Task: estimate the DFT-PBEsol result for the neutral hydrogen interstitial (H_i) in intermetallic TiCo2Pt in P42/mmc, No. 131 (32-atom supercell, elemental reference states).
Answer: E_form -0.36 eV

Q: What does optB88-vdW give for a neutral nitrogen vacancy (V_N) (site 1 of 4) in B3 In1 N4 in P3m1, No. 156 (32-atom supercell, elemental reference states) (remark: doubtful: it includes the strain energy of another functional's geometry)?
A: The E_form is -1.70 eV.

Task: estimate the MACE-MPA-0 (machine-learned potential) result for a neutral Au vacancy in Pd9Ni2Au in P4/mmm (48-atom cell, from the pure elements).
Answer: E_form 1.40 eV

Task: estimate the DFT (LDA) result for a neutral tellurium-on-tin antisite (Te_Sn) (site 1 of 2) in PbSn3Te4 (lead tin telluride) in Cmmm, No. 65 (32-atom supercell, elemental reference states).
Answer: E_form 1.40 eV